Computed values

formula  system  method  Wiberg bond index (WBI) for the Hf-O bond to the departing group  IAO partial charge of the central Hf [e]  IAO charge on the leaving O [e]
third transition state in the aqueous cleavage of the Hf-O bond of HfF3-OSi(OH)3 (a cluster model of a silicate of Hf) by HF2⁻  3 further explicit waters, etchant at 1 mol/L, a path on which the metal first binds the new group; at this point: H transfer  ωB97M-V/SMD//B3LYP-D4  0.38  1.88  -0.92
fourth intermediate in the aqueous cleavage of the Hf-O bond of Hf(OH)3-OHf(OH)3 (a cluster model of HfO2) by H3PO4  no further explicit waters, etchant at 1 mol/L, a path on which the metal first binds the new group; at this point: with the bond whole and a new group other than water on the metal  ωB97M-V/SMD//B3LYP-D4  0.54  1.83  -0.79
the transition state in the aqueous cleavage of the Hf-O bond of Hf(OH)3-OHf(OH)3 (a cluster model of HfO2) by water  1 further explicit water, in pure water, hydrolysis; at this point: Hf-O breaks  ωB97M-V/SMD//B3LYP-D4  0.06  1.86  -0.85